Relaxed structures from a DFT study of these cases:
- the reaction Ga* + DME(g) → Ga(DME)* (DME = 1,2-dimethoxyethane) at a top Ga atom (originally bonded to 5 F) on GaF3(01-12) at its fivefold site
- the reaction Ga(DME)* + 3 F* → Ga vacancy + GaF3(DME)(g) (DME = 1,2-dimethoxyethane) at a top Ga atom (originally bonded to 5 F) on GaF3(01-12) at its fivefold site
- the reaction Ga* + 3 F* → Ga vacancy + GaF3(g) at a top Ga atom (originally bonded to 5 F) on GaF3(01-12) at its fivefold site
- the reaction Ga* + 3 F* + DME(g) → Ga vacancy + GaF3(DME)(g) (DME = 1,2-dimethoxyethane) at a top Ga atom (originally bonded to 5 F) on GaF3(01-12) at its fivefold site
- the vacancy left by removing a top Ga atom (originally bonded to 5 F) and 3 F on GaF3(01-12) at its fivefold site
- the etch reaction GaF3(s) + DME(g) → GaF3(DME)(g) (DME = 1,2-dimethoxyethane) of bulk GaF3 (R-3c)
- a top Ga atom (originally bonded to 5 F) carrying 1 DME (DME = 1,2-dimethoxyethane) on GaF3(01-12) at its fivefold site

They can include metastable forms and reference structures, such as a clean host or a free molecule. Learned potentials proposed many of the starting structures, and made any amorphous part.

A slab (C4F144Ga48H10O2), relaxed in r2SCAN+rVV10 with the first 56 atoms held:
208
Lattice="14.2072 0 0 0.9766 14.1736 0 0 0 30" pbc="T T F"
F 6.819 0.623 6
F 13.922 0.623 6
F 3.511 4.167 6.001
F 10.614 4.166 6
F 7.306 7.71 6
F 14.411 7.71 6
F 3.999 11.253 6
F 11.103 11.253 6
F 2.131 0.551 7.268
F 9.235 0.551 7.268
F 4.355 1.89 7.332
F 11.459 1.89 7.331
F 5.927 4.095 7.269
F 13.031 4.095 7.268
F 1.047 5.433 7.332
F 8.151 5.433 7.331
F 2.62 7.638 7.269
F 9.723 7.638 7.268
F 4.843 8.977 7.332
F 11.947 8.977 7.331
F 6.415 11.182 7.269
F 13.519 11.181 7.269
F 1.536 12.52 7.332
F 8.639 12.52 7.331
Ga 0.254 0.226 7.605
Ga 7.357 0.226 7.605
Ga 4.05 3.77 7.606
Ga 11.153 3.77 7.605
Ga 0.742 7.313 7.606
Ga 7.846 7.313 7.605
Ga 4.538 10.857 7.606
Ga 11.642 10.857 7.605
Ga 3.792 0.278 8.02
Ga 10.896 0.278 8.02
Ga 0.484 3.821 8.02
Ga 7.588 3.821 8.02
Ga 4.28 7.365 8.02
Ga 11.384 7.365 8.02
Ga 0.973 10.908 8.02
Ga 8.076 10.908 8.02
F 7.137 2.047 8.249
F 14.241 2.047 8.249
F 2.252 3.317 8.225
F 9.355 3.317 8.225
F 3.829 5.591 8.25
F 10.933 5.591 8.249
F 6.048 6.86 8.226
F 13.151 6.86 8.225
F 7.626 9.134 8.249
F 14.729 9.134 8.25
F 2.74 10.403 8.226
F 9.844 10.403 8.225
F 4.318 12.678 8.249
F 11.421 12.678 8.249
F 6.536 13.947 8.225
F 13.639 13.947 8.225
F 4.575 3.441 9.462
F 11.674 3.444 9.462
F 1.226 7.026 9.519
F 8.375 6.989 9.46
F 5.065 10.533 9.461
F 12.161 10.535 9.466
F 1.754 14.07 9.459
F 8.855 14.078 9.466
F 3.418 0.879 9.71
F 10.518 0.877 9.71
F 7.214 4.423 9.709
F 14.317 4.417 9.709
F 3.914 7.969 9.708
F 11.034 7.973 9.712
F 7.701 11.512 9.709
F 14.795 11.503 9.707
F 6.265 7.976 10.844
F 2.949 11.515 10.835
F 5.768 0.886 10.862
F 12.868 0.885 10.851
F 1.019 2.234 10.861
F 8.116 2.243 10.874
F 2.464 4.416 10.854
F 9.565 4.426 10.853
F 4.833 5.777 10.865
F 11.917 5.785 10.872
F 1.497 9.315 10.941
F 8.608 9.334 10.869
F 10.048 11.521 10.855
F 5.296 12.874 10.87
F 12.396 12.875 10.874
F 13.38 7.984 10.956
Ga 0.466 0.464 11.206
Ga 7.572 0.468 11.218
Ga 4.268 4.011 11.211
Ga 11.371 4.01 11.213
Ga 8.065 7.555 11.21
Ga 4.748 11.096 11.21
Ga 11.851 11.097 11.217
Ga 0.972 7.54 11.343
Ga 4.024 0.471 11.478
Ga 11.128 0.473 11.479
Ga 0.72 4.002 11.474
Ga 7.823 4.017 11.477
Ga 4.527 7.555 11.471
Ga 11.623 7.561 11.482
Ga 1.202 11.101 11.462
Ga 8.308 11.105 11.477
F 2.214 0.053 11.826
F 9.318 0.055 11.832
F 3.738 2.3 11.839
F 10.833 2.3 11.838
F 6.015 3.593 11.826
F 13.115 3.573 11.814
F 7.533 5.846 11.838
F 2.747 7.09 11.822
F 9.81 7.136 11.812
F 4.228 9.386 11.835
F 11.313 9.392 11.842
F 6.499 10.687 11.825
F 13.598 10.693 11.833
F 0.908 12.934 11.823
F 8.016 12.933 11.841
F 0.421 5.805 11.865
F 0.091 1.106 12.972
F 7.206 1.105 12.991
F 3.89 4.647 12.983
F 10.988 4.637 12.98
F 7.694 8.196 12.975
F 4.387 11.744 12.977
F 11.468 11.745 12.981
F 4.564 0.129 13.236
F 11.66 0.135 13.24
F 1.267 3.642 13.231
F 8.363 3.673 13.232
F 5.088 7.219 13.22
F 12.138 7.204 13.233
F 0.721 8.045 13.155
F 1.783 10.809 13.196
F 8.841 10.767 13.236
F 2.48 1.033 14.441
F 6.273 4.546 14.435
F 13.362 4.563 14.385
F 10.066 8.125 14.399
F 5.367 9.54 14.449
F 13.851 11.721 14.406
F 2.062 13.082 14.442
F 9.581 1.021 14.477
F 4.842 2.437 14.477
F 11.96 2.436 14.494
F 8.664 5.981 14.473
F 3.014 8.107 14.483
F 12.431 9.544 14.492
F 6.758 11.669 14.459
F 9.134 13.073 14.483
F 1.56 5.931 14.571
Ga 0.676 0.693 14.652
Ga 7.775 0.696 14.68
Ga 4.466 4.234 14.664
Ga 11.568 4.237 14.669
Ga 8.277 7.783 14.659
Ga 4.955 11.328 14.665
Ga 12.059 11.339 14.662
Ga 1.24 7.734 15.009
Ga 1.451 11.338 15.018
Ga 4.273 0.672 15.092
Ga 11.387 0.672 15.102
Ga 0.935 4.196 15.068
Ga 8.073 4.22 15.086
Ga 4.793 7.784 15.069
Ga 11.852 7.761 15.068
Ga 8.559 11.306 15.095
F 0.89 9.553 15.271
F 6.128 0.247 15.376
F 13.247 0.224 15.357
F 0.513 2.347 15.425
F 7.615 2.369 15.437
F 2.823 3.806 15.402
F 9.923 3.774 15.367
F 4.366 5.915 15.422
F 11.394 5.901 15.431
F 6.642 7.323 15.352
F 13.653 7.317 15.378
F 8.116 9.453 15.432
F 3.309 10.866 15.352
F 10.415 10.888 15.372
F 4.789 12.998 15.435
F 11.901 12.998 15.452
F 3.91 1.235 16.7
F 11.058 1.214 16.723
F 0.441 4.641 16.688
F 7.704 4.783 16.692
F 11.41 8.302 16.672
F 4.547 8.359 16.705
F 1.136 11.866 16.658
F 8.202 11.862 16.706
H 2.586 5.77 16.858
O 1.683 7.622 16.937
H 1.26 9.598 17.414
C 2.364 6.52 17.601
H 13.402 8.145 17.81
C 1.299 8.644 17.925
H 3.282 6.913 18.031
H 13.686 10.894 18.02
H 1.699 6.096 18.347
H 12.162 10.006 18.357
C 14.17 8.309 18.572
H 2.105 8.678 18.657
C 13.087 10.4 18.794
H 14.246 7.404 19.178
O 13.812 9.361 19.442
H 12.844 11.134 19.559

A slab (C4F144Ga48H10O2), relaxed in r2SCAN+rVV10 with the first 56 atoms held:
208
Lattice="14.2072 0 0 0.9766 14.1736 0 0 0 30" pbc="T T F"
F 6.819 0.623 6
F 13.922 0.623 6
F 3.511 4.167 6.001
F 10.614 4.166 6
F 7.306 7.71 6
F 14.411 7.71 6
F 3.999 11.253 6
F 11.103 11.253 6
F 2.131 0.551 7.268
F 9.235 0.551 7.268
F 4.355 1.89 7.332
F 11.459 1.89 7.331
F 5.927 4.095 7.269
F 13.031 4.095 7.268
F 1.047 5.433 7.332
F 8.151 5.433 7.331
F 2.62 7.638 7.269
F 9.723 7.638 7.268
F 4.843 8.977 7.332
F 11.947 8.977 7.331
F 6.415 11.182 7.269
F 13.519 11.181 7.269
F 1.536 12.52 7.332
F 8.639 12.52 7.331
Ga 0.254 0.226 7.605
Ga 7.357 0.226 7.605
Ga 4.05 3.77 7.606
Ga 11.153 3.77 7.605
Ga 0.742 7.313 7.606
Ga 7.846 7.313 7.605
Ga 4.538 10.857 7.606
Ga 11.642 10.857 7.605
Ga 3.792 0.278 8.02
Ga 10.896 0.278 8.02
Ga 0.484 3.821 8.02
Ga 7.588 3.821 8.02
Ga 4.28 7.365 8.02
Ga 11.384 7.365 8.02
Ga 0.973 10.908 8.02
Ga 8.076 10.908 8.02
F 7.137 2.047 8.249
F 14.241 2.047 8.249
F 2.252 3.317 8.225
F 9.355 3.317 8.225
F 3.829 5.591 8.25
F 10.933 5.591 8.249
F 6.048 6.86 8.226
F 13.151 6.86 8.225
F 7.626 9.134 8.249
F 14.729 9.134 8.25
F 2.74 10.403 8.226
F 9.844 10.403 8.225
F 4.318 12.678 8.249
F 11.421 12.678 8.249
F 6.536 13.947 8.225
F 13.639 13.947 8.225
F 4.577 3.441 9.461
F 11.675 3.445 9.462
F 1.229 7.024 9.517
F 8.375 6.99 9.461
F 5.064 10.533 9.462
F 12.162 10.536 9.466
F 1.755 14.069 9.459
F 8.855 14.078 9.466
F 3.418 0.879 9.71
F 10.518 0.88 9.709
F 7.215 4.425 9.709
F 14.319 4.418 9.709
F 3.916 7.969 9.708
F 11.033 7.973 9.712
F 7.701 11.513 9.708
F 14.799 11.499 9.71
F 6.267 7.977 10.848
F 2.949 11.514 10.842
F 5.769 0.885 10.86
F 12.87 0.886 10.85
F 1.019 2.234 10.86
F 8.117 2.243 10.871
F 2.466 4.417 10.853
F 9.567 4.43 10.853
F 4.835 5.778 10.865
F 11.916 5.787 10.871
F 1.5 9.316 10.939
F 8.607 9.335 10.869
F 10.049 11.523 10.855
F 5.297 12.873 10.87
F 12.397 12.876 10.872
F 13.381 7.984 10.957
Ga 0.467 0.463 11.206
Ga 7.573 0.469 11.217
Ga 4.27 4.011 11.208
Ga 11.373 4.012 11.214
Ga 8.066 7.556 11.21
Ga 4.749 11.095 11.212
Ga 11.852 11.099 11.218
Ga 0.974 7.54 11.336
Ga 4.025 0.471 11.477
Ga 11.128 0.475 11.477
Ga 0.722 4.002 11.474
Ga 7.825 4.018 11.475
Ga 4.528 7.555 11.471
Ga 11.622 7.563 11.482
Ga 1.203 11.1 11.47
Ga 8.308 11.106 11.476
F 2.215 0.053 11.826
F 9.319 0.057 11.831
F 3.74 2.3 11.839
F 10.834 2.302 11.836
F 6.017 3.593 11.824
F 13.117 3.577 11.817
F 7.533 5.847 11.838
F 2.749 7.091 11.824
F 9.808 7.141 11.818
F 4.229 9.386 11.838
F 11.31 9.396 11.839
F 6.5 10.688 11.826
F 13.598 10.693 11.834
F 0.908 12.933 11.824
F 8.016 12.935 11.841
F 0.425 5.807 11.866
F 0.094 1.105 12.972
F 7.205 1.107 12.988
F 3.895 4.647 12.979
F 10.995 4.641 12.981
F 7.7 8.197 12.979
F 4.385 11.742 12.98
F 11.471 11.748 12.982
F 0.731 8.06 13.146
F 4.566 0.124 13.234
F 11.665 0.136 13.234
F 1.271 3.632 13.227
F 8.372 3.671 13.227
F 5.09 7.223 13.222
F 12.115 7.208 13.235
F 1.775 10.8 13.209
F 8.843 10.766 13.234
F 2.483 1.025 14.445
F 6.284 4.543 14.423
F 13.371 4.56 14.404
F 13.853 11.708 14.424
F 2.059 13.076 14.434
F 9.582 1.024 14.462
F 4.854 2.43 14.459
F 11.961 2.441 14.482
F 1.579 5.914 14.538
F 8.664 5.984 14.465
F 3.015 8.092 14.504
F 10.067 8.13 14.46
F 5.365 9.54 14.456
F 12.433 9.546 14.477
F 6.759 11.672 14.451
F 9.137 13.073 14.48
Ga 0.677 0.686 14.652
Ga 7.779 0.697 14.676
Ga 4.478 4.226 14.656
Ga 11.574 4.242 14.671
Ga 8.274 7.783 14.665
Ga 4.958 11.332 14.666
Ga 12.058 11.339 14.665
Ga 1.238 7.713 14.985
Ga 1.451 11.33 15.04
Ga 4.279 0.673 15.089
Ga 11.387 0.678 15.094
Ga 0.953 4.19 15.067
Ga 8.08 4.22 15.08
Ga 4.8 7.781 15.073
Ga 11.862 7.765 15.081
Ga 8.558 11.309 15.092
F 13.656 7.282 15.316
F 0.934 9.538 15.321
F 6.133 0.245 15.374
F 13.244 0.23 15.358
F 0.522 2.342 15.424
F 7.62 2.37 15.435
F 2.84 3.796 15.398
F 9.928 3.777 15.366
F 4.384 5.906 15.417
F 11.392 5.904 15.439
F 6.644 7.319 15.363
F 8.102 9.458 15.427
F 3.317 10.872 15.363
F 10.412 10.887 15.371
F 4.795 13.001 15.442
F 11.897 13.005 15.443
F 3.929 1.243 16.698
F 11.045 1.24 16.706
F 0.488 4.643 16.693
F 7.707 4.785 16.685
F 11.538 8.326 16.704
F 4.539 8.353 16.708
F 1.145 11.915 16.66
F 8.191 11.865 16.701
H 2.734 5.844 16.879
O 1.532 7.51 16.927
H 14.152 8.779 17.304
C 2.367 6.541 17.618
H 2.11 9.973 17.759
C 0.749 8.31 17.863
H 3.196 7.062 18.087
H 1.743 6.01 18.332
C 1.616 9.361 18.524
H 14.517 7.623 18.587
H 2.399 8.905 19.147
H 1.79 11.906 19.105
O 0.74 10.13 19.307
C 1.395 11.246 19.884
H 2.214 10.925 20.539
H 14.861 11.781 20.472

A slab (C4F144Ga48H10O2), relaxed in r2SCAN+rVV10 with the first 56 atoms held:
208
Lattice="14.2072 0 0 0.9766 14.1736 0 0 0 30" pbc="T T F"
F 6.819 0.623 6
F 13.922 0.623 6
F 3.511 4.167 6.001
F 10.614 4.166 6
F 7.306 7.71 6
F 14.411 7.71 6
F 3.999 11.253 6
F 11.103 11.253 6
F 2.131 0.551 7.268
F 9.235 0.551 7.268
F 4.355 1.89 7.332
F 11.459 1.89 7.331
F 5.927 4.095 7.269
F 13.031 4.095 7.268
F 1.047 5.433 7.332
F 8.151 5.433 7.331
F 2.62 7.638 7.269
F 9.723 7.638 7.268
F 4.843 8.977 7.332
F 11.947 8.977 7.331
F 6.415 11.182 7.269
F 13.519 11.181 7.269
F 1.536 12.52 7.332
F 8.639 12.52 7.331
Ga 0.254 0.226 7.605
Ga 7.357 0.226 7.605
Ga 4.05 3.77 7.606
Ga 11.153 3.77 7.605
Ga 0.742 7.313 7.606
Ga 7.846 7.313 7.605
Ga 4.538 10.857 7.606
Ga 11.642 10.857 7.605
Ga 3.792 0.278 8.02
Ga 10.896 0.278 8.02
Ga 0.484 3.821 8.02
Ga 7.588 3.821 8.02
Ga 4.28 7.365 8.02
Ga 11.384 7.365 8.02
Ga 0.973 10.908 8.02
Ga 8.076 10.908 8.02
F 7.137 2.047 8.249
F 14.241 2.047 8.249
F 2.252 3.317 8.225
F 9.355 3.317 8.225
F 3.829 5.591 8.25
F 10.933 5.591 8.249
F 6.048 6.86 8.226
F 13.151 6.86 8.225
F 7.626 9.134 8.249
F 14.729 9.134 8.25
F 2.74 10.403 8.226
F 9.844 10.403 8.225
F 4.318 12.678 8.249
F 11.421 12.678 8.249
F 6.536 13.947 8.225
F 13.639 13.947 8.225
F 4.574 3.441 9.463
F 11.671 3.446 9.462
F 1.227 7.026 9.518
F 8.377 6.99 9.462
F 5.066 10.533 9.461
F 12.161 10.535 9.466
F 1.755 14.068 9.457
F 8.854 14.078 9.467
F 3.418 0.879 9.71
F 10.516 0.878 9.709
F 7.212 4.423 9.709
F 14.316 4.42 9.706
F 3.919 7.969 9.709
F 11.038 7.969 9.716
F 7.701 11.513 9.708
F 14.795 11.502 9.707
F 12.867 0.884 10.848
F 6.27 7.977 10.847
F 2.949 11.513 10.835
F 5.768 0.886 10.863
F 1.018 2.232 10.855
F 8.114 2.244 10.874
F 2.464 4.415 10.852
F 9.562 4.428 10.852
F 4.835 5.776 10.866
F 11.918 5.786 10.878
F 1.499 9.314 10.941
F 8.609 9.335 10.868
F 10.048 11.522 10.854
F 5.296 12.874 10.871
F 12.396 12.876 10.874
F 13.382 7.984 10.96
Ga 0.466 0.463 11.202
Ga 7.571 0.469 11.218
Ga 4.267 4.011 11.213
Ga 11.368 4.012 11.214
Ga 8.069 7.557 11.211
Ga 4.748 11.095 11.21
Ga 11.851 11.098 11.216
Ga 0.975 7.538 11.341
Ga 4.024 0.471 11.479
Ga 11.126 0.475 11.477
Ga 0.717 4 11.467
Ga 7.82 4.02 11.476
Ga 4.531 7.554 11.472
Ga 11.627 7.562 11.49
Ga 1.201 11.1 11.462
Ga 8.308 11.106 11.476
F 2.213 0.052 11.825
F 9.317 0.057 11.833
F 3.737 2.3 11.841
F 10.83 2.301 11.837
F 6.013 3.595 11.83
F 13.113 3.568 11.805
F 7.534 5.848 11.838
F 2.751 7.086 11.819
F 9.813 7.141 11.822
F 4.23 9.385 11.836
F 11.313 9.395 11.844
F 6.5 10.688 11.825
F 13.597 10.694 11.833
F 0.908 12.933 11.822
F 8.015 12.935 11.841
F 0.423 5.802 11.863
F 0.09 1.101 12.968
F 7.205 1.107 12.991
F 3.888 4.647 12.986
F 10.979 4.641 12.979
F 7.707 8.2 12.979
F 4.383 11.743 12.977
F 11.466 11.749 12.979
F 4.564 0.13 13.236
F 11.658 0.14 13.238
F 1.27 3.633 13.22
F 8.351 3.674 13.234
F 5.1 7.212 13.218
F 12.137 7.212 13.246
F 0.727 8.04 13.151
F 1.779 10.811 13.198
F 8.842 10.769 13.235
F 13.355 4.572 14.331
F 2.478 1.026 14.441
F 3.03 8.122 14.446
F 13.846 11.725 14.402
F 9.58 1.027 14.481
F 4.828 2.442 14.486
F 11.96 2.444 14.491
F 6.258 4.549 14.46
F 8.658 5.98 14.465
F 10.077 8.114 14.461
F 5.369 9.542 14.45
F 12.434 9.549 14.489
F 6.757 11.673 14.455
F 2.06 13.074 14.457
F 9.133 13.077 14.487
Ga 0.673 0.687 14.647
F 1.568 5.921 14.564
Ga 7.774 0.701 14.681
Ga 4.447 4.239 14.675
Ga 11.569 4.247 14.667
Ga 8.28 7.782 14.665
Ga 4.954 11.328 14.663
Ga 12.054 11.343 14.66
Ga 0.913 4.191 15.047
Ga 1.265 7.728 14.999
Ga 1.436 11.333 15.023
Ga 4.27 0.672 15.092
Ga 11.388 0.68 15.101
Ga 8.069 4.225 15.088
Ga 4.793 7.782 15.064
Ga 11.885 7.762 15.092
Ga 8.555 11.309 15.094
F 0.895 9.544 15.266
F 13.243 0.217 15.352
F 6.126 0.252 15.376
F 0.504 2.339 15.41
F 7.614 2.373 15.44
F 2.802 3.802 15.405
F 9.923 3.785 15.362
F 4.337 5.922 15.431
F 11.412 5.904 15.447
F 6.641 7.32 15.353
F 13.684 7.306 15.384
F 8.109 9.456 15.429
F 3.305 10.869 15.355
F 10.411 10.89 15.372
F 4.79 12.996 15.435
F 11.896 13.005 15.448
F 3.91 1.221 16.706
F 11.072 1.235 16.72
F 0.356 4.612 16.651
F 7.718 4.793 16.697
F 11.5 8.334 16.701
F 4.553 8.359 16.702
F 1.112 11.834 16.67
F 8.197 11.858 16.707
H 2.379 5.654 16.906
O 1.8 7.635 16.895
H 2.12 9.662 17.234
H 13.843 9.142 17.502
C 2.307 6.468 17.609
C 1.749 8.806 17.785
H 3.293 6.725 17.99
C 14.574 9.039 18.317
H 1.602 6.223 18.397
H 2.445 8.589 18.594
H 14.589 9.994 18.867
H 12.178 8.211 18.957
O 14.232 7.964 19.158
C 12.944 8.125 19.732
H 12.755 7.24 20.337
H 12.914 9.014 20.373

A slab (C4F144Ga48H10O2), relaxed in r2SCAN+rVV10 with the first 56 atoms held:
208
Lattice="14.2072 0 0 0.9766 14.1736 0 0 0 30" pbc="T T F"
F 6.819 0.623 6
F 13.922 0.623 6
F 3.511 4.167 6.001
F 10.614 4.166 6
F 7.306 7.71 6
F 14.411 7.71 6
F 3.999 11.253 6
F 11.103 11.253 6
F 2.131 0.551 7.268
F 9.235 0.551 7.268
F 4.355 1.89 7.332
F 11.459 1.89 7.331
F 5.927 4.095 7.269
F 13.031 4.095 7.268
F 1.047 5.433 7.332
F 8.151 5.433 7.331
F 2.62 7.638 7.269
F 9.723 7.638 7.268
F 4.843 8.977 7.332
F 11.947 8.977 7.331
F 6.415 11.182 7.269
F 13.519 11.181 7.269
F 1.536 12.52 7.332
F 8.639 12.52 7.331
Ga 0.254 0.226 7.605
Ga 7.357 0.226 7.605
Ga 4.05 3.77 7.606
Ga 11.153 3.77 7.605
Ga 0.742 7.313 7.606
Ga 7.846 7.313 7.605
Ga 4.538 10.857 7.606
Ga 11.642 10.857 7.605
Ga 3.792 0.278 8.02
Ga 10.896 0.278 8.02
Ga 0.484 3.821 8.02
Ga 7.588 3.821 8.02
Ga 4.28 7.365 8.02
Ga 11.384 7.365 8.02
Ga 0.973 10.908 8.02
Ga 8.076 10.908 8.02
F 7.137 2.047 8.249
F 14.241 2.047 8.249
F 2.252 3.317 8.225
F 9.355 3.317 8.225
F 3.829 5.591 8.25
F 10.933 5.591 8.249
F 6.048 6.86 8.226
F 13.151 6.86 8.225
F 7.626 9.134 8.249
F 14.729 9.134 8.25
F 2.74 10.403 8.226
F 9.844 10.403 8.225
F 4.318 12.678 8.249
F 11.421 12.678 8.249
F 6.536 13.947 8.225
F 13.639 13.947 8.225
F 11.676 3.424 9.454
F 4.568 3.451 9.47
F 1.235 7.015 9.501
F 8.355 6.986 9.458
F 5.084 10.533 9.456
F 12.131 10.566 9.514
F 1.763 14.084 9.457
F 8.853 14.076 9.47
F 3.423 0.889 9.708
F 10.515 0.858 9.715
F 7.205 4.415 9.711
F 14.319 4.418 9.712
F 3.903 7.97 9.707
F 11.002 7.987 9.691
F 7.741 11.504 9.722
F 14.797 11.526 9.694
F 12.869 0.888 10.842
F 9.555 4.408 10.847
F 11.902 5.762 10.82
F 6.244 7.973 10.845
F 2.974 11.535 10.8
F 5.773 0.893 10.867
F 8.111 2.238 10.884
F 1.021 2.254 10.87
F 2.461 4.433 10.873
F 4.816 5.788 10.883
F 13.364 7.969 10.899
F 1.518 9.319 10.898
F 8.607 9.324 10.892
F 5.311 12.888 10.86
F 12.402 12.852 10.941
F 10.076 11.522 10.965
Ga 0.468 0.48 11.202
Ga 7.574 0.458 11.223
Ga 4.263 4.019 11.222
Ga 11.365 3.994 11.196
Ga 8.044 7.55 11.208
Ga 4.766 11.108 11.199
Ga 0.956 7.558 11.3
Ga 11.879 11.072 11.332
Ga 11.602 7.536 11.428
Ga 1.227 11.114 11.427
Ga 4.028 0.482 11.476
Ga 11.131 0.457 11.478
Ga 0.715 4.021 11.487
Ga 7.814 4.013 11.479
Ga 4.504 7.569 11.477
Ga 8.326 11.098 11.505
F 2.218 0.071 11.825
F 9.319 0.055 11.845
F 3.734 2.31 11.845
F 10.836 2.288 11.831
F 6.006 3.598 11.841
F 13.111 3.59 11.828
F 7.514 5.838 11.839
F 2.72 7.117 11.832
F 9.788 7.092 11.76
F 4.228 9.404 11.832
F 13.656 10.641 11.821
F 6.511 10.689 11.83
F 0.917 12.946 11.803
F 0.41 5.829 11.857
F 11.314 9.342 11.85
F 8.012 12.929 11.855
F 7.209 1.097 12.996
F 0.093 1.153 12.962
F 10.978 4.61 12.962
F 3.894 4.653 13.004
F 7.629 8.17 12.974
F 4.439 11.765 12.966
F 0.661 8.091 13.104
F 1.877 10.84 13.132
F 11.616 11.594 13.143
F 11.684 0.136 13.229
F 4.565 0.155 13.239
F 8.336 3.685 13.246
F 12.115 7.1 13.155
F 5.007 7.23 13.247
F 1.252 3.712 13.26
F 8.845 10.74 13.269
F 9.997 8.112 14.192
F 13.941 11.811 14.336
F 2.129 13.159 14.31
F 12.431 9.419 14.446
F 9.587 1.018 14.493
F 2.499 1.107 14.46
F 11.973 2.399 14.471
F 4.849 2.463 14.518
F 6.262 4.582 14.504
F 13.349 4.55 14.474
F 8.636 5.978 14.539
F 5.364 9.527 14.458
F 6.804 11.637 14.533
F 9.153 13.055 14.497
Ga 0.697 0.747 14.636
Ga 11.548 4.181 14.642
F 2.928 8.139 14.571
Ga 7.783 0.672 14.678
Ga 4.454 4.261 14.694
F 1.505 6.019 14.653
Ga 8.235 7.779 14.655
Ga 4.998 11.333 14.652
Ga 11.718 7.688 14.932
Ga 1.102 7.84 14.946
Ga 12.252 11.21 14.925
Ga 1.516 11.444 14.924
Ga 11.399 0.635 15.071
Ga 4.283 0.686 15.098
Ga 0.94 4.247 15.119
Ga 8.065 4.197 15.112
Ga 4.736 7.8 15.093
F 0.842 9.687 15.127
Ga 8.648 11.276 15.127
F 13.538 7.281 15.291
F 3.339 10.87 15.298
F 6.132 0.23 15.373
F 13.289 0.224 15.352
F 7.601 2.345 15.435
F 0.509 2.387 15.442
F 9.912 3.708 15.351
F 2.812 3.83 15.418
F 11.316 5.845 15.37
F 6.593 7.337 15.366
F 10.475 10.839 15.429
F 4.796 13.008 15.413
F 11.907 12.992 15.41
F 4.305 5.937 15.472
F 8.159 9.42 15.477
F 11.099 8.142 16.521
F 1.394 12.057 16.574
F 3.928 1.209 16.723
F 11.129 1.162 16.717
F 7.752 4.707 16.748
F 4.48 8.378 16.73
F 8.298 11.835 16.744
F 0.546 4.695 16.768
H 12.994 8.752 16.81
O 13.145 10.809 16.767
O 1.202 8.054 16.946
H 2.416 6.408 17.109
H 13.231 12.819 17.263
C 13.426 9.527 17.416
H 1.344 10.07 17.513
C 0.693 9.217 17.701
C 1.975 7.143 17.773
C 13.076 11.872 17.764
H 12.099 11.838 18.246
H 2.762 7.701 18.274
H 12.859 9.537 18.347
H 1.301 6.643 18.466
H 13.881 11.721 18.479
H 0.79 8.917 18.743
